Calculated properties

| compound | space group | system | theory | remark | result |
|---|---|---|---|---|---|
| Cu5Mg3 | C222 | neutral magnesium monovacancy (VMg) (next to 8 Cu and 4 Mg), 32-atom supercell, Mg-rich conditions | PET-OMAD-S (machine-learned potential) | - | ΔE_f 0.77 eV |
| CuNiCo (010) surface | Imm2 | 5.4 Å thick film | GGA-PBE | - | DOS spin polarization near E_F -74.27 %; highest spin moment of any atom 1.947 μB |
| rock-salt KF (110) surface | - | 5.6 Å thick film | GGA-PBEsol | - | avg. NN distance r_NN 2.587 angstrom; vertical distance between the film's topmost and bottommost nuclei 3.586 angstrom; shortest interatomic distance 2.580 angstrom |
| Mg3ZnCl8 | P1 | - | SevenNet-l3i5 (machine-learned potential) | - | compression modulus 5 GPa |
| LaFe4Sb12 | Im-3 | - | GGA-PBE | doubtful | electronic density of states near the Fermi level (within about 0.4 eV) 0.379 states/eV per atom; DOS spin polarization near E_F -50.33 % |
| Mn2AsPS6 | - | 2D sheet | GGA-PBEsol | doubtful: the gap is so narrow that the bands may be inverted | orientationally averaged effective hole mass (harmonic average) 9.236 m0 |
| TaVH | Cm | - | GGA-PBEsol | - | formation energy per atom -0.14 eV/atom |
| HgZnO2 | P3m1 | (11-20) surface, 6.7 Å film | GGA-PBEsol | - | surface energy γ 0.37 J/m^2 |
| SnTiSr2O6 | C2/m | neutral strontium monovacancy (VSr), 30 atoms per supercell | r²SCAN | doubtful | total spin magnetic moment of the cell 1.998 μB |
| Zn2Na2S3 (010) surface | P2_1/c | 3.5 Å thick film | HSE06@PBE | - | ionization potential (IP) 5.57 eV |
| CoCs3F6 (110) surface | Fm-3m | 10.2 Å thick film | r²SCAN | not the ground state; doubtful: it includes the strain energy of another functional's geometry | surface energy γ 0.15 J/m^2 |
| C | R-3m | 2D sheet, thickness of 3 layers | optB88-vdW | doubtful: the cell's symmetry or starting geometry may have kept it from a lower structure | cleaving energy 0.49 J/m^2 |